Calculations on CmNbO4 (P2/c, #13) with r2SCAN meta-GGA yield a valence-band separation E_v1 − E_v2 within the VBM spin channel of 0.00 eV.

Calculations on K3Sc2NpTe6 (C2/m) with r2SCAN+rVV10 yield a valence-band separation E_v1 − E_v2 within the VBM spin channel of 0.18 eV.

With r2SCAN+U, we obtain for BaEr2NiO5 (Immm) a valence-band separation E_v1 − E_v2 within the VBM spin channel of 0.41 eV.

Calculations on Ca6CrN5 (P63/mcm, #193) with r2SCAN meta-GGA yield a valence-band separation E_v1 − E_v2 within the VBM spin channel of 0.00 eV.

Calculations on Ca2AgIrO6 (P1, #1) with r2SCAN meta-GGA yield a valence-band separation E_v1 − E_v2 within the VBM spin channel of 0.10 eV.

Calculations on K2HgReCl8 (P2/m, #10) with r2SCAN+rVV10 yield a valence-band separation E_v1 − E_v2 within the VBM spin channel of 0.02 eV.

Calculations on CaZnMn3Si5O15 (P-1, #2) with r2SCAN+U yield a valence-band separation E_v1 − E_v2 within the VBM spin channel of 0.24 eV.

Calculations on BaNiRu2O8 (C2/m, #12) with r2SCAN+U yield a valence-band separation E_v1 − E_v2 within the VBM spin channel of 0.11 eV.

With r2SCAN meta-GGA, we obtain for NaLaNiH6 (P3m1, #156) a valence-band separation E_v1 − E_v2 within the VBM spin channel of 0.23 eV.

Calculations on Ba2YCr3O7 (Pmmm) with r2SCAN+U yield a valence-band separation E_v1 − E_v2 within the VBM spin channel of 0.35 eV.

With r2SCAN meta-GGA, we obtain for CuMgO2 (I41/amd, #141) a valence-band separation E_v1 − E_v2 within the VBM spin channel of 0.00 eV.

With r2SCAN+rVV10, we obtain for NaNp2Cl8 (P-1, #2) a valence-band separation E_v1 − E_v2 within the VBM spin channel of 0.41 eV and an absolute VBM↑–VBM↓ separation of 1.81 eV.

Calculations on SnGeMoO6 (P42nm, #102) with r2SCAN meta-GGA yield a valence-band separation E_v1 − E_v2 within the VBM spin channel of 0.00 eV.

Calculations on Na2AgRhF8 (Cmmm, #65) with r2SCAN meta-GGA yield a valence-band separation E_v1 − E_v2 within the VBM spin channel of 0.11 eV.

With r2SCAN meta-GGA, we obtain for AuCrSe2 (R-3m, #166) a valence-band separation E_v1 − E_v2 within the VBM spin channel of 0.00 eV.

With r2SCAN+U, we obtain for Sr4MnSn3O12 (Im-3m, #229) a valence-band separation E_v1 − E_v2 within the VBM spin channel of 0.00 eV.